a regular Si-O bond near the interface of amorphous SiO2 on amorphous InGaZnO4, 0.4 Å into the amorphous InGaZnO4 from interface 1, total charge 0, reaction: Si-O + H2S → Si-SH + H-O by r2SCAN+rVV10 (remark: one path at one site in one model; not checked against measurements) => energy of the initial state relative to the neutral site alone and H2S in the gas 0.40 eV, energy of the transition state relative to the neutral site alone and H2S in the gas 4.03 eV, energy of the final state relative to the neutral site alone and H2S in the gas 1.81 eV